First-principles data

Calculations on a T-phase (P4mm) BaTiO3 (001) layer between two grounded Pt (001) contacts (N = 25 cation planes, BaO-ended film, epitaxially strained fcc Pt electrodes, abrupt interfaces, one polar domain) with RPBE on r2SCAN+rVV10 geometries (remark: not checked against measurements) yield an out-of-plane electric field in the film (negative if it opposes the polarization) of 0.9 MV/cm.